DFT results

low-cristobalite SiO2(101) (single-silanol coverage: 4.9 nm⁻²), band of the symmetric C-H stretch of CH3 bonded to Si (3 modes per cell) at the reacting site before the step O-SiMe3* + BCl3 → O-BCl2* + SiMe3Cl (earlier: SiMe3(NMe2) binds at O-H and loses NMe2 as HNMe2), computational cell 1.6 nm² in area | DFT (PBEsol) (remark: not checked against measurements) | IR band intensity per simulation cell (electric field along the surface normal) 1.6 km/mol